{"compound": "low-density a-InGaZnO4 model with ρ = 4.75 g·cm⁻³", "system": "In atom (bonded to 5 O; 3.92 Å from the defect) at an O vacancy holding two H (charge +2; as one H on metal and a hydroxyl; the missing O was bonded to 2 In and 1 Ga; nearest metals Ga at 1.7 Å, In at 2.0 Å, In at 2.4 Å, Ga at 3.3 Å and Zn at 3.8 Å)", "method": "DFT-r2SCAN", "remark": "such values missed their lab check, which had only other elements; a learned potential made the glass", "indium-115 quadrupolar coupling C_Q [MHz]": 309, "asymmetry parameter η of the electric field gradient tensor": 0.46}